r2SCAN+rVV10 gives the reaction CH3* + H* → CH4(g) (recombinative desorption) at facing atoms of two dimer rows (Ge-CH3 and Sn-H) on hydrogen-passivated (2×1) reconstruction of the germanium (001) surface, outside the reaction site (2.56 nm² surface cell) a TS distance between the C and H atoms that become bonded of 1.49 Å, a TS bond length of the Ge–C bond that is cleaved of 2.41 Å, a TS bond length of the Sn–H bond that is cleaved of 1.97 Å and a lower bound on the imaginary frequency of the transition state of 1108 1/cm. r2SCAN+rVV10 gives the reaction Zn(C2H5)2(g) + H* → ZnC2H5* + C2H6(g) (exchange with a surface group; the molecule's C atom bonds to the surface group's H atom, and the rest of the molecule stays on the surface) at a surface N adatom on H-terminated GaN(0001)-(2×2) with N adatoms (1.05 nm² surface cell) a TS distance between the C and H atoms that become bonded of 1.46 Å, a TS bond length of the Zn–C bond that is cleaved of 2.21 Å, a TS bond length of the N–H bond that is cleaved of 1.35 Å and a lower bound on the imaginary frequency of the transition state of 1500 1/cm.